[DFT-r2SCAN] rock-salt LaO (space group Fm-3m), (100) surface: surface formation energy = 0.85 J/m²